Computed values

With PW91, we obtain for the (010) surface of Al3P2As in Imm2 (17.6 Å film) (remark: doubtful: it includes the strain energy of another functional's geometry) a surface formation energy of 0.94 J/m^2.
With DFT (PBEsol), we obtain for the (110) surface of zinc-blende GaSb in F-43m (4.3 Å film) a surface formation energy of 0.47 J/m^2.